{"formula": "Y-Ni-Ag compound Y₄NiAg", "sg": "F-43m", "case": "(110) facet, spin-unpolarized", "xc": "r2SCAN meta-GGA", "E_surf [J m⁻²]": 1.19}
{"formula": "rock-salt BaTe", "sg": "Fm-3m", "xc": "DFT (PBEsol)", "calculated energy band gap [eV]": 1.46}
{"formula": "Fe3Co3Si2", "sg": "R3m", "xc": "r2SCAN meta-GGA", "K_0 [GPa]": 241}
{"formula": "Magnéli phase V₅O₉", "sg": "P-1", "xc": "r2SCAN+rVV10", "K_0 [GPa]": 219}
{"formula": "ThMnAl", "sg": "Imma", "xc": "r2SCAN meta-GGA", "highest magnetic moment on any atom [μB]": 3.75, "spontaneous magnetization [T]": 0.00, "magnitude of the spin polarization at the Fermi level [%]": 0.00, "lowest energy among non-FM spin configurations, referenced to FM [meV per magnetic atom]": -72}
{"formula": "Hf₂AlN MAX phase", "xc": "r2SCAN meta-GGA", "remark": "without scattering by electrons; metallic, and in good metals electrons carry most of the heat; the lattice part leaves out scattering by electrons, so may be too high", "κ_el at room temperature from the Wiedemann–Franz relation [W/m-K]": 40.00, "lattice contribution to the thermal conductivity along a at room temperature (Boltzmann transport, r2SCAN functional) [W/m-K]": 28.08, "κ_L along b at room temperature (r2SCAN, phonon BTE) [W/m-K]": 28.08, "lattice contribution to the c-axis thermal conductivity at room temperature from Boltzmann transport theory at the r2SCAN level [W/m-K]": 16.22, "isotopically pure average lattice thermal conductivity at room temperature (r2SCAN, BTE) [W/m-K]": 25.09, "LTC in the direction of easiest heat flow at room temperature from the phonon Boltzmann equation at the r2SCAN level [W/m-K]": 28.08}
{"formula": "Mn12Ge5", "sg": "R32", "case": "(11-20) surface", "xc": "r2SCAN meta-GGA", "E_surf [J m⁻²]": 1.35}
{"formula": "Ni₂V₄O₉ (nickel vanadium oxide)", "sg": "Cc", "xc": "Boltzmann equation in the hybrid HSE06", "remark": "without scattering by spins", "lattice thermal conductivity anisotropy ratio κ_max/κ_min at room temperature (BTE, HSE06)": 1.34, "lattice contribution to the thermal conductivity at room temperature, minimized over direction (Boltzmann equation, HSE06 hybrid functional) [W/m-K]": 7.20, "κ_l,avg (HSE06, T = 300 K) [W/m-K]": 8.5}
{"formula": "Hf₃SnO₈ (hafnium tin oxide)", "sg": "Immm", "xc": "r2SCAN+rVV10", "mass density [g cm⁻³]": 8.74, "energy above the lowest-energy combination of other phases [meV/atom]": 56, "cohesive energy E_c [eV per atom]": 7.19}
{"formula": "Ge2Te", "sg": "Cmcm", "xc": "r2SCAN+D4", "magnetic moment [Bohr magnetons per atom]": 0.00}
{"formula": "YSe₅ (yttrium selenide)", "sg": "Cmcm", "case": "(041) facet", "xc": "r2SCAN+D4", "work function [eV]": 5.77}
{"formula": "Sr₄BiNTe", "sg": "P4/nmm", "xc": "HSE06 hybrid DFT", "calculated energy band gap [eV]": 1.49}
{"formula": "MgCrP₂O₇", "sg": "C2", "xc": "r2SCAN+U", "volume [Å^3/atom]": 11.0}
{"formula": "Nb-Au compound Nb₃Au₂", "sg": "I4/mmm", "xc": "G0W0@r2SCAN", "G0W0 electron lifetime at 2 eV [fs]": 6.7, "G₀W₀ IMFP for 2 eV electrons [nm]": 1.9, "G₀W₀ IMFP for 5 eV electrons [nm]": 0.78, "inelastic lifetime τ of 2 eV holes in the G0W0 approximation [fs]": 4.9, "hole IMFP at 2 eV (G0W0) [nm]": 1.6}
{"formula": "CuGeAsS", "sg": "R3m", "xc": "r2SCAN+rVV10", "K_0 [GPa]": 80}
{"formula": "SnGe₃O₈", "sg": "P3₂21", "xc": "Boltzmann equation in r2SCAN", "Wigner coherence term as a fraction of the total lattice thermal conductivity at room temperature (r2SCAN, Boltzmann transport) [%]": 17.00, "ratio of maximum to minimum directional lattice thermal conductivity at room temperature from the Boltzmann transport equation with the r2SCAN functional": 2.21, "smallest eigenvalue of the κ_L tensor at room temperature (r2SCAN-BTE) [W/m-K]": 1.88, "mode-averaged phonon linewidth normalized by frequency at room temperature with the r2SCAN meta-GGA [%]": 2.0, "average lattice thermal conductivity at room temperature (r2SCAN) [W/m-K]": 2.64}